{"formula": "C₁₄H₈Cl₂O₂", "sg": "P2/c", "xc": "r2SCAN+rVV10", "effective hole mass parallel to b [m0]": 9.8, "hole eff. mass (a direction) [m0]": 14}
{"formula": "Cs2Mo3O10", "sg": "C2/c", "xc": "r²SCAN", "hole effective mass at 2 degrees from the direction perpendicular to the ab plane [m0]": 4.5}
{"formula": "C13H19ClO3", "sg": "P-1", "xc": "r2SCAN+rVV10", "m_h* (11° from c) [m0]": 19}
{"formula": "C₂₂H₁₂S₂", "sg": "P1", "xc": "r2SCAN+rVV10", "effective mass of holes at 7° to the ac-plane normal [m0]": 2.9, "m_h* (7° from a) [m0]": 5.0, "m_h* (⊥ ab plane) [m0]": 22}
{"formula": "HgIn₄I₂Br₂", "sg": "C2/m", "xc": "r2SCAN+rVV10", "effective hole mass parallel to b [m0]": 0.15, "m_h* (2° from c) [m0]": 0.16, "m_h* (2° from a*) [m0]": 6.0}
{"formula": "ordered Ta₀.₅Nb₀.₅ON", "sg": "C2/m", "xc": "r²SCAN", "effective hole mass parallel to b [m0]": 1.4, "m_h* (13° from c) [m0]": 2.5, "m_h* (13° from a*) [m0]": 5.1}
{"formula": "Ca₂CeHfAs₄", "sg": "P2/m", "xc": "r²SCAN", "effective hole mass parallel to b [m0]": 0.53, "m_h* (5° from a) [m0]": 0.64, "hole effective mass at 5 degrees from the direction perpendicular to the ab plane [m0]": 1.1}
{"formula": "Ba₃CrTi₂O₉", "sg": "C2/m", "xc": "r2SCAN+U", "hole effective mass at 2° from [10−1] [m0]": 3.3, "effective hole mass parallel to b [m0]": 6.0, "hole effective mass at 17° from [101] [m0]": 7.7}
{"formula": "TlCuPu₂S₄", "sg": "Cmcm", "xc": "r²SCAN", "hole eff. mass (a direction) [m0]": 1.9, "hole effective mass along c [m0]": 2.4, "effective hole mass parallel to b [m0]": 24}
{"formula": "NbOI2Cl", "sg": "C2", "xc": "r2SCAN+rVV10", "effective hole mass parallel to b [m0]": 1.1, "hole effective mass at 13 degrees from the direction perpendicular to the ab plane [m0]": 5.3, "m_h* (13° from a) [m0]": 17}
{"formula": "Tl₅Nb₂S₄Br₉", "sg": "Immm", "xc": "r2SCAN+rVV10", "hole eff. mass (a direction) [m0]": 0.95, "hole effective mass along c [m0]": 15, "effective hole mass parallel to b [m0]": 38}
{"formula": "C8H10O4", "sg": "P21/c", "xc": "r2SCAN+rVV10", "m_h* (4° from a) [m0]": 2.7, "effective hole mass parallel to b [m0]": 14, "hole effective mass at 4 degrees from the direction perpendicular to the ab plane [m0]": 25}